Simulation summary

compound & space group & theory & result \\
\hline
SnSi$_5$ & Cmce, No. 64 & r²SCAN & mean atomic volume 21 A^3/atom \\
Ir$_2$MnSn & I$\bar{4}$m2, No. 119 & r²SCAN & site magnetic moment (max.) 3.78 μ_B; μ_0M_s 0.00 T; absolute DOS spin polarization at E$_F$ 0.00 %; energy of the lowest non-ferromagnetic order relative to the ferromagnetic state -92 meV per magnetic atom \\
Fe$_2$AlIrO$_6$ & Pnnm, No. 58 & r²SCAN & bulk elastic modulus 206 GPa \\
Mn4N3 & Cmmm & r²SCAN & net magnetization 0.0 Bohr magnetons per atom \\